NaGaCl3Br (#8), Cm-type order, 44% pairs of dissimilar atoms / r2SCAN meta-GGA / energy per atom referenced to the P1 atomic arrangement: -1.383 meV/atom